Computed values

Formula & Space group & System & Functional & Result \\
\hline
2H-TaSe$_2$ & - & Ru$_{Ta}$ defect, 1 of 8 replaced & rVV10 & D(E) averaged from about 0.4 eV below to about 0.4 eV above E$_F$ 0.468 states/eV per atom; spin polarization P close to the Fermi level -0.85 %; net spin magnetization integrated over the cell 0.746 μ_B; largest atomic spin magnetic moment 0.139 μ_B \\
SnSi$_3$Se$_8$ & C2 & - & PBEsol & average high-frequency dielectric constant 7.238; n$_∞$ (orientational average) 2.690 \\
CuRu2PtZn & C2/c & - & r²SCAN & D(E) averaged from about 0.4 eV below to about 0.4 eV above E$_F$ 1.029 states/eV per atom; alloy formation enthalpy from the C2/c parent compounds Cu$_3$PtZn and Ru$_3$PtZn 118.0 meV/atom \\
SnPtGe (tin platinum germanide) & F-43m & (110)-oriented surface, slab thickness = 11.0 Å & PET-MAD-S 1.6 (machine-learned potential) & E$_{surf}$ 0.80 J/m² \\
WSTe & F-43m & - & MACE-MPA-0 (machine-learned potential) & volume 22.5 Å^3/atom \\
Ca$_2$BN$_2$F & Pnma & (001)-oriented surface, slab thickness = 14.9 Å & WC & calculated bandgap 2.50 eV \\
MgRu$_2$Sn$_2$ intermetallic & P4/mbm & Sn$_{i}^{0}$ defect, supercell size: 30 atoms & v2-sregTM & D(E) averaged from about 0.4 eV below to about 0.4 eV above E$_F$ 0.455 states/eV per atom \\
Hg$_3$InGa$_2$Te$_3$I$_3$ & P31m & - & optB86b-vdW & volume 34.6 Å^3/atom \\
Y$_2$Sn$_3$Sb (yttrium tin antimonide) & I4$_1$/amd & Al$_{Sn}$ defect (12-fold site), 1 of 12 replaced & r²SCAN & unit-cell edge length a 4.347 Å; c lattice constant 33.56 Å; ⟨d$_{NN}$⟩ (dopant site, 12-fold coordination) 3.382 Å; volume change per atom -1.015 % \\
AuAsO$_4$ & I-4 & - & LDA & orientationally averaged effective hole mass (harmonic average) 3.673 m_0 \\
KRb2Ag3O6 & P2/m, No. 10 & - & SevenNet-l3i5 (machine-learned potential) & bulk modulus B 38 GPa \\
Pt$_4$Pd$_5$In$_4$ intermetallic & P-1 & - & OFR2 & D(E) averaged from about 0.4 eV below to about 0.4 eV above E$_F$ 0.433 states/eV per atom \\